With MACE-MPA-0 (machine-learned potential), we obtain for the (100) surface of ordered Hf0.5Ti0.5Si (space group Pmn2_1) (3.7 Å thick film) a surface energy of 1.82 J/m2. With PBEsol, we obtain for the (100) surface of AuCd-type MoPt (9.0 Å thick film) (remark: doubtful: it includes the strain energy of another functional's geometry) a surface energy of 2.81 J/m2. With r2SCAN, we obtain for the (100) surface of ZrTa5C6 (space group C2/m) (4.8 Å thick film) (remark: doubtful: it includes the strain energy of another functional's geometry) a surface energy of 3.84 J/m2. Calculations on the (010) surface of PtNiGe2 (space group Pmc2_1) (11.9 Å thick film) with LDA yield a surface energy of 2.06 J/m2.